formula & symmetry & case & method & remark & result \\
\hline
initially bare monoclinic HfO2(-111), then modified (O replaced by 2 F: 3.1 per nm²) & - & recoil ejection of HfF from the surface, kick along the outward normal to the group HfF as a whole with ligands that it shared with its neighbours, which has 4 Hf-O, 2 Hf-F and 1 F-Hf bonds to the surface and whose Hf lies 1.78 Å below the highest atom, 1.31 nm² cell at 0 K & r²SCAN & on a coarse k-mesh that may miss the band edges & calculated initial band gap of the slab (before the kick) 4.55 eV \\
AlN & P63mc & (10-10) cleavage with Sb replacing N atoms at the fracture plane, wurtzite-type, Sb sheet concentration 1.62 nm⁻², i.e. 1 per 4 (1×1) cells of the plane, no net charge, original interplanar gap of 1.79 Å at the cut, each half ending in Al and N, Sb at the surface following cleavage and relaxation & r²SCAN & may depend on the slab's thickness; on a k-mesh that may miss the band edges & calculated slab band gap including surface states 1.62 eV \\